First-principles data

orthorhombic Mg$_{4}$NiZn (Fmmm, #69), point defect Au$_{Zn}$, substituted fraction x = 1/4 by optB88-vdW (remark: doubtful: it includes the strain energy of another functional's geometry) → ΔE$_{sub}$ -1.2 eV
rhombohedral CoNiSn$_{4}$ (R$\bar{3}$m, #166) by DFT (r2SCAN) → density of states N(E) averaged over approximately E$_{F}$ ± 0.2 eV 0.338 states/eV per atom
AuCoS2 (P2/c), neutral S-on-Au antisite, 32-atom cell by DFT (r2SCAN) → largest displacement magnitude among host-lattice atoms 0.128 angstrom
Au4Zn3In (Pmma) by OFR2 (remark: doubtful) → density of states N(E) averaged over approximately E$_{F}$ ± 0.4 eV 0.241 states/eV per atom